Q: What does r²SCAN give for Ba<sub>2</sub>Mg<sub>12</sub>Zn<sub>7</sub> [P-6, No. 174]?
A: The density of states at the Fermi level is 0.41 per eV per atom.